Calculated properties

## rhombohedral RaGa2H6 (No. 160)
N12 results
remark: doubtful: it includes the strain energy of another functional's geometry
E_form: 0.03 eV atom⁻¹